formula  symmetry  case  theory  work function [eV]
tetragonal BaAu2Sn2(112)  No. 129  -  r2SCAN  3.7
tetragonal Ta2Se(001)  No. 129  -  r²SCAN+rVV10  3.8
trigonal Mn2Co3Al(10-12)  No. 164  -  r2SCAN  4.6
tetragonal Rh3ZnAl2(110)  No. 123  -  r2SCAN  4.7
Fe2Ni5Ga  Fmmm  (001) surface  r2SCAN  4.7
tetragonal Hf2Si(101)  No. 140  -  r²SCAN+rVV10  3.5
orthorhombic Y3PdO(041)  No. 63  -  r2SCAN  3.1
orthorhombic HfNbAs(112)  No. 62  -  r2SCAN  3.9
monoclinic YMoB3(111)  No. 11  -  r2SCAN  3.7
rhombohedral Hf2NiGa3(02-21)  No. 166  nonmagnetic calculation  PBEsol  4.2
orthorhombic Sc2ZrN3(105)  No. 71  -  r2SCAN  1.9
TiNbAlC  P63mc  (10-10) surface  r2SCAN  4.1
rhombohedral Sc2BiS(10-14)  No. 166  -  r2SCAN  3.6
orthorhombic Zr4CuO2(010)  No. 63  -  r2SCAN  3.3
La3Sb2S  P-3m1  (01-13) surface  r²SCAN+rVV10  3.1
B20 FeGe(100)  -  -  r2SCAN  4.5
monoclinic Ta2NbC2(11-1)  No. 15  -  r2SCAN  3.6
Zr2TiN2  C2/m  (20-1) surface  r2SCAN  3.0
Hf2Au  I4/mmm  (107) surface  r2SCAN  4.0
orthorhombic TaAl(111)  No. 65  -  r2SCAN  4.7
rhombohedral Mn6Rh6Ga3Ge(11-20)  No. 166  -  r2SCAN  4.5
monoclinic LiSrCu(401)  No. 12  -  r2SCAN  2.7
monoclinic Ca2Cu7Al3(100)  No. 10  -  r2SCAN  3.9
rhombohedral HfTa3C4(01-18)  No. 166  -  r2SCAN  3.4